DFT results

DD-r2SCANH with spin-orbit coupling gives Cs<sub>2</sub>LaAcO<sub>4</sub> (P-3m1) an excess of the least direct gap over the band gap by DD-r2SCANH of 0.00 eV.

DD-r2SCANH with spin-orbit coupling predicts that LiCaSb (Pnma) has an excess of the least direct gap over the band gap by DD-r2SCANH of 0.00 eV.

DD-r2SCANH with spin-orbit coupling gives Rb<sub>2</sub>Ca(TeO<sub>3</sub>)<sub>2</sub> (R-3m) an excess of the least direct gap over the band gap by DD-r2SCANH of 0.06 eV.

DD-r2SCANH with spin-orbit coupling predicts that CuC4N3 (Cc) has an excess of the least direct gap over the band gap by DD-r2SCANH of 0.07 eV.

DD-r2SCANH with spin-orbit coupling gives Ca<sub>2</sub>IClF<sub>2</sub> (P4mm) an excess of the least direct gap over the band gap by DD-r2SCANH of 0.00 eV.

DD-r2SCANH with spin-orbit coupling gives CaTa<sub>2</sub>O<sub>6</sub> (P-31m) an excess of the least direct gap over the band gap by DD-r2SCANH of 0.02 eV.

DD-r2SCANH with spin-orbit coupling predicts that BaTa<sub>2</sub>V<sub>2</sub>O<sub>11</sub> (Cm) has an excess of the least direct gap over the band gap by DD-r2SCANH of 0.00 eV.

DD-r2SCANH with spin-orbit coupling predicts that CdAlSbTe (R3m) has an excess of the least direct gap over the band gap by DD-r2SCANH of 0.00 eV.

DD-r2SCANH with spin-orbit coupling gives K<sub>3</sub>PdH<sub>3</sub> (P4/mmm) an excess of the least direct gap over the band gap by DD-r2SCANH of 0.50 eV.

DD-r2SCANH with spin-orbit coupling predicts that InO(OH) (Pmn21) has an excess of the least direct gap over the band gap by DD-r2SCANH of 0.00 eV.

DD-r2SCANH with spin-orbit coupling predicts that Cs<sub>2</sub>LiVS<sub>4</sub> (Fddd) has an excess of the least direct gap over the band gap by DD-r2SCANH of 0.00 eV.

DD-r2SCANH with spin-orbit coupling gives HgCl·H<sub>2</sub>O (C2) an excess of the least direct gap over the band gap by DD-r2SCANH of 0.07 eV.

DD-r2SCANH with spin-orbit coupling gives spinel ZnGa2O4 (Fd-3m) an excess of the least direct gap over the band gap by DD-r2SCANH of 0.19 eV.

DD-r2SCANH with spin-orbit coupling gives Cs<sub>2</sub>RbCoCl<sub>6</sub> (Fm-3m) an excess of the least direct gap over the band gap by DD-r2SCANH of 0.04 eV.

DD-r2SCANH predicts that KCa(CO<sub>3</sub>)F (P-6m2) has an excess of the least direct gap over the band gap by DD-r2SCANH of 0.00 eV.

DD-r2SCANH with spin-orbit coupling gives AgZn<sub>4</sub>Te<sub>4</sub>Br (R3m) an excess of the least direct gap over the band gap by DD-r2SCANH of 0.00 eV.

DD-r2SCANH with spin-orbit coupling gives Sr<sub>2</sub>LaAlO<sub>5</sub> (Ima2) an excess of the least direct gap over the band gap by DD-r2SCANH of 0.01 eV.

DD-r2SCANH with spin-orbit coupling gives RbCuS (Cmcm) an excess of the least direct gap over the band gap by DD-r2SCANH of 0.17 eV.

DD-r2SCANH with spin-orbit coupling gives TlC2O2 (C2/m) an excess of the least direct gap over the band gap by DD-r2SCANH of 0.00 eV.

DD-r2SCANH with spin-orbit coupling predicts that Be<sub>3</sub>WN<sub>4</sub> (Pmn2<sub>1</sub>) has an excess of the least direct gap over the band gap by DD-r2SCANH of 0.31 eV.

DD-r2SCANH gives tetragonal davemaoite (CaSiO<sub>3</sub>) an excess of the least direct gap over the band gap by DD-r2SCANH of 0.00 eV.

DD-r2SCANH with spin-orbit coupling gives pseudocubic CdIn<sub>2</sub>Se<sub>4</sub> an excess of the least direct gap over the band gap by DD-r2SCANH of 0.00 eV.

DD-r2SCANH with spin-orbit coupling gives InAlTeO6 (P312) an excess of the least direct gap over the band gap by DD-r2SCANH of 0.14 eV.

DD-r2SCANH with spin-orbit coupling predicts that MgGa<sub>2</sub>Si<sub>2</sub>O<sub>8</sub> (Cmce) has an excess of the least direct gap over the band gap by DD-r2SCANH of 0.16 eV.

DD-r2SCANH with spin-orbit coupling gives Ba<sub>2</sub>(OH)<sub>3</sub>I (P-62m) an excess of the least direct gap over the band gap by DD-r2SCANH of 0.00 eV.

DD-r2SCANH with spin-orbit coupling predicts that BaNbVO<sub>6</sub> (Pc) has an excess of the least direct gap over the band gap by DD-r2SCANH of 0.07 eV.

DD-r2SCANH with spin-orbit coupling predicts that SrHBr (P4/nmm) has an excess of the least direct gap over the band gap by DD-r2SCANH of 0.00 eV.

DD-r2SCANH with spin-orbit coupling gives Pb<sub>2</sub>GeF<sub>8</sub> (C2/m) an excess of the least direct gap over the band gap by DD-r2SCANH of 0.15 eV.

DD-r2SCANH with spin-orbit coupling gives SnSiO<sub>4</sub> (I4<sub>1</sub>/a) an excess of the least direct gap over the band gap by DD-r2SCANH of 0.06 eV.

DD-r2SCANH with spin-orbit coupling gives Ba<sub>4</sub>BN<sub>3</sub>H<sub>2</sub> (R-3m) an excess of the least direct gap over the band gap by DD-r2SCANH of 0.00 eV.

DD-r2SCANH with spin-orbit coupling predicts that Li<sub>2</sub>Mg<sub>5</sub>Ge<sub>2</sub>Te<sub>8</sub> (P-3m1) has an excess of the least direct gap over the band gap by DD-r2SCANH of 0.15 eV.

DD-r2SCANH with spin-orbit coupling predicts that Li<sub>2</sub>YIO<sub>6</sub> (R-3) has an excess of the least direct gap over the band gap by DD-r2SCANH of 0.16 eV.